vdW-DF-C09 predicts that NiCu in P-6m2 (remark: doubtful: it includes the strain energy of another functional's geometry) has an energy of formation of 0.03 eV per atom.
DFT (LDA) gives Ge5C3 in P-43m a bulk modulus of 143 GPa.
PET-OMat-S (machine-learned potential) predicts that RuCoSi4 in R-3m (at 20 GPa) has a volume of 12.7 Å³ per atom.
SevenNet-l3i5+D3(BJ) (machine-learned potential) gives In2GeSiO7 in Cm (-1.5% uniaxial strain along [100]) a volume of 12.6 Å³ per atom.